DFT results

Crystal & System & Method & Remark & Band position (harmonic approximation) [cm⁻¹] \\
\hline
amorphous SiO2 with 4.1 OH per nm² & band of the Si-O stretch of O bonded to Hf and Si (mixed with the bend of OH bonded to Hf and Si; Si-O stretch of OH bonded to Si; the lower in wavenumber of 2 such; one mode per cell) at the reacting site before the step O-H* + (O)2HfCl2* → (O)3HfCl* + HCl (earlier: HfCl4 binds at O-H and loses Cl as HCl, then the grafted group loses Cl as HCl to another O-H), 1.5 nm² cell & r2SCAN+rVV10 & such values missed their lab check in r2SCAN+rVV10; one small patch, and a learned potential made the glass & 1016 \\
β-Si$_{3}$N$_{4}$(0001) surface terminated with 6.0 NH$_{2}$ and 6.0 NH per nm² & gain peak (mostly the N-H stretch of weakly hydrogen-bonded NH2 bonded to Hf and Si) in the infrared difference spectrum (after less before, reacting groups only, field normal to the surface, 20 cm-1 line width) of the step N-H* + HfBr4 → N-HfBr3* + HBr, in-plane cell area of 1.5 nm² & r2SCAN+rVV10 & such values missed their lab check in r2SCAN+rVV10; the product may have lower forms & 3317 \\